r2SCAN meta-GGA run on amorphous In2O3, O atom (bonded to 4 In; 2.74 Å from the defect) at an O vacancy holding two H (charge +2; as one H on metal and a hydroxyl; the missing O was bonded to 4 In; nearest metals In at 2.0 Å, In at 2.3 Å, In at 2.4 Å, In at 2.9 Å and In at 4.0 Å) (remark: such values missed their lab check; a learned potential made the glass) finished: quadrupole coupling C_Q of ¹⁷O = 1.89 MHz, field-gradient asymmetry η = 0.76
PBEsol on rescaled r2SCAN geometries run on molybdenum monophosphide (MoP) in P-6m2, free-standing (11-20) slab, 1.13 nm thick,, 7 atomic planes, ordered array of 5.6 N adatoms per nm² on the upper surface, at 300 K, current flow in the [0001] direction (remark: not checked against measurements; functionals differ widely on its moments; for the clean film: very sensitive to the Fermi level) finished: ratio to the clean film's ballistic conductance (along the same crystal direction) = 1.09
r2SCAN with HSE06 band edges run on Pb2ZrTiO6 in R3m, Se on O's site, on the 9b site with 1 Ti + 1 Zr neighbours at a mean 2.05 Å, with the pure elements as reservoirs (remark: a lower state may be missing; not checked against measurements) finished: formation energy with Fermi level in mid gap = 4.46 eV, most stable charge with Fermi level in mid gap = 0.00 e
r2SCAN+rVV10 run on P-capped Si(001)-2×1, clean, neutral In atom on Si's site, 2.36 nm² supercell (remark: this method missed its lab check; includes a rearrangement of the surface) finished: segregation energy from the ninth atomic layer to the third atomic layer (under a dimer row) (negative if favourable) = 0.21 eV
PBE0-D3(BJ)//ωB97X-D3(BJ) run on gas-phase conversion of WO2(OH)Cl to WO2(OH)2 via protonolysis by H2O with release of HCl (remark: the same calculation in ωB97M-V missed its lab check on transition metals' reaction enthalpies) finished: reaction enthalpy at 298 K = 21.2 kJ/mol
r2SCAN meta-GGA run on interstitial N atom in the vicinity of the SiO2/Si3N4 interface, 3.1 Å from interface 1 on the a-Si3N4 side, q = +1: 1 N + 2 Si neighbours, q = -3: 3 Si neighbours (remark: one site in one model; the glass itself may hold the carrier; the same calculation in HSE06 missed its lab check) finished: transition level above valence band of amorphous Si3N4 (+1/0) = 0.25 eV, transition level above valence band of amorphous Si3N4 (0/-1) = 0.91 eV
ωB97X-D3(BJ) run on reactant complex of the gas-phase abstraction Mo(PhMe)2 + H → Mo(cyclo[C(CH2)CHCHCHCHCH])(PhMe) + H2, total electron spin 1/2 finished: entropy at 298 K and 1 bar relative to the separated reactants = -58.7 J/(mol K), total Hirshfeld charge on the first reactant's atoms = -0.01 e, net spin population on the first reactant's atoms = 0.03
r2SCAN meta-GGA run on trimolybdenum silicide (Mo3Si) in Pm-3n, N bound to the Mo vacancy, 1 Si and 3 Mo around the nitrogen atom finished: vibrational energy ħω of N in the fixed host (lowest of three modes) = 34 meV, vibrational energy ħω of N in the fixed host (middle of three modes) = 59 meV, vibrational energy ħω of N in the fixed host (highest of three modes) = 62 meV
rev-vdW-DF2 run on the reaction NH3* → NH2* + H* on Rh(211) precovered with 5.6 Cl per nm², 1.07 nm² cell (remark: the barrier may be too high, as the path starts above the reactants' lowest state; the layer rearranges into a higher form than its reference, and a lower one may exist) finished: N-H distance in the transition state (breaking bond) = 1.43 Å, magnitude of the transition state's imaginary frequency (rigid slab) = 1183 cm-1, net Bader charge on the adsorbate in the transition state = -0.02 e, zero-point correction to the forward barrier = -0.23 eV
DD-r2SCAN run on HfZrO4 in Pc, Sr on Hf's site next to Ta on Hf's site, an ordered alloy, in its lowest form at each charge (remark: the supercell may bias an open shell's anisotropy; not checked against measurements) finished: slope of the formation energy with tensile biaxial strain in the (001) plane (charge -2, Fermi level at the valence band top) = -231 meV/%, slope of the formation energy with tensile strain under uniaxial stress along [100] (charge -2, Fermi level at the valence band top) = -17 meV/%
HSE06 ΔSCF run on nitrided 4H-SiC/SiO2 stack with (0001) and (000-1) interfaces, C atom (bonded to 4 Si at 1.79 to 1.86 Å; 2.7 Å from the defect's centre; 1.6 Å into the 4H-SiC from the interface at the Si face (0001) of 4H-SiC) at interstitial H (charge 0; spin moment 1 μB; 1.1 Å into the amorphous SiO2 from the interface at the Si face (0001) of 4H-SiC) in a stack (remark: atoms' shifts narrowly missed their lab check; one small model of the interface; the mean of any spin-split line) finished: core-level C 1s binding-energy shift (relative to the mean line inside the 4H-SiC without the defect) = -0.73 eV
ωB97M-V/SMD//B3LYP-D4 run on HF-mediated Ge-H bond rupture of GeH3-H with H3O⁺, in water, direct reaction with 1 M pre-associated etchant without forming an adduct, 3 extra explicit solvent waters (remark: this method missed its lab check) finished: Gibbs energy of the reactant complex relative to the separated reactants (25 °C) = 27.0 kJ/mol, Gibbs energy of the transition state relative to the separated reactants (Ge-F forms, Ge-H breaks and 3 H transfers, 25 °C) = 133.8 kJ/mol, Gibbs energy of the product complex relative to the separated reactants (25 °C) = 8.2 kJ/mol
r2SCAN+rVV10 run on β-Si3N4(0001) with 6.0 × 10¹⁴ Cl/cm² and 6.0 × 10¹⁴ NH/cm², etch step (*N)2(*NH)SiCl + HF(g) + NH3(g) → (*N)2SiClF + *NH2 + NH3(g) (HF breaking the Si-N back bond (to *NH), with NH3 as the proton's relay), 1.50 nm² surface cell finished: zero-point correction to the co-adsorption energy of both molecules before reaction = 0.16 eV
transition-state theory with Eckart tunneling on r2SCAN-D4//ωB97X-D3(BJ) run on the gas-phase ligand exchange SiH(CH3)3 + Si(CH3)3(N(CH3)2) → SiH(CH3)2(N(CH3)2) + Si(CH3)4 (remark: not checked against measurements) finished: log10 of the rate constant in cm³ molecule⁻¹ s⁻¹ (100 °C, high-pressure limit) = -50.3, log10 of the rate constant in cm³ molecule⁻¹ s⁻¹ (200 °C, high-pressure limit) = -43.3, log10 of the rate constant in cm³ molecule⁻¹ s⁻¹ (300 °C, high-pressure limit) = -38.8, log10 of the rate constant in cm³ molecule⁻¹ s⁻¹ (400 °C, high-pressure limit) = -35.6
binary-encounter-Bethe (BEB) theory on G0W0 levels//ωB97X-D3(BJ) run on gaseous SiFBr3, name: tribromofluorosilane (remark: not checked against measurements) finished: electron-impact ionization rate coefficient (Maxwellian electrons, kT = 2 eV) = 3.2e-16 m³/s, electron-impact ionization rate coefficient (Maxwellian electrons, kT = 3 eV) = 3.1e-15 m³/s, electron-impact ionization rate coefficient (Maxwellian electrons, kT = 5 eV) = 2.1e-14 m³/s, electron-impact ionization rate coefficient (Maxwellian electrons, kT = 10 eV) = 1.1e-13 m³/s
HSE06 on r2SCAN geometries run on amorphous In-Ga-Zn-O (In:Ga:Zn = 3:1:2), Ga atom (with a share of the trapped electrons; neighbours O at 1.88, 1.90 and 1.93 Å; nearest metal Zn at 2.41 Å; 2.97 Å from the defect) at interstitial H (charge -1; as a hydroxyl; nearest metals Ga at 2.3 Å, In at 2.6 Å, In at 2.8 Å, In at 2.8 Å and Ga at 3.0 Å) (remark: such values missed their lab check; a learned potential made the glass; it may ionize in a larger cell; metals trap two of the electrons, and in HSE06 such forms are almost never as stable as charge +1; the sign means little, as η is near 1) finished: quadrupole coupling C_Q of ⁷¹Ga = 11.9 MHz, field-gradient asymmetry η = 0.71